First-principles data

* Bi₂Ge₃O₉ (P6₃/m), S_O center (next to 1 Ge), 1/18 substitution: r2SCAN+rVV10 calculated widest band gap in the vicinity of the Fermi level 3.416 eV, calculated E_LUMO − E_HOMO 3.416 eV
* Cl₆MnSnTl₂ (R-3), (11-20)-oriented surface, slab thickness = 14.8 Å: r²SCAN (remark: not the ground state) net spin moment 0.50 Bohr magnetons per atom
* Al₄Pt₄Sr₃ (I-42m), neutral Ptᵢ center, 33-atom simulation cell: GGA-PBEsol density of states within about 0.4 eV of the Fermi energy 0.457 states/eV per atom
* BGe₂Mn₆ (P31m), neutral Mn_Ge center, 27-atom simulation cell: GGA-PBEsol (remark: doubtful) density of states within about 0.4 eV of the Fermi energy 0.934 states/eV per atom, spin polarization around the Fermi energy 35.74 %, net μ_spin per cell 15.96 Bohr magnetons, largest single-site spin moment (m_max) 2.607 Bohr magnetons
* N₃WY (Cmcm): r²SCAN calculated widest band gap in the vicinity of the Fermi level 1.465 eV, calculated E_LUMO − E_HOMO 1.465 eV
* Br₂CdClCs (P4/mmm): LDA (remark: doubtful: it includes the strain energy of another functional's geometry) enthalpy of mixing ΔH_mix from the Pm-3m end members CsCdCl₃ and CsCdBr₃ 4.569 meV atom⁻¹
* HfS₂Se₂Ta (Cm): r2SCAN+D3(BJ) mean interlayer spacing ⟨d⟩ 6.067 Å
* WMo2S5Te, neutral S vacancy (site 5 of 5) in a sheet, 27-atom cell, from the pure elements: r2SCAN+SOC (remark: doubtful: it includes the strain energy of another functional's geometry) formation enthalpy 2.85 eV
* Au₂Cl₂Se (P-1): r²SCAN (remark: doubtful: the gap is so narrow that the bands may be inverted) hole effective mass (harmonic mean over directions) 0.596 m_e
* CrMn₂Si (Fm-3m), Co_Mn center, 1/16 substitution: LDA density of states within about 0.4 eV of the Fermi energy 0.913 states/eV per atom
* CoGa2Al6 (Immm), (001) surface, 12.4 Å film: PBEsol+DMFT maximum dynamically screened moment of a d shell in the paramagnetic state 0.051 Bohr magnetons, largest instantaneous d-shell moment m_inst 1.288 Bohr magnetons, quasi-particle mass in units of the bare band mass 1.042
* InS (Pnnm), Ir_S center, 1/16 substitution: HSE substitution energy E_sub 3.51 eV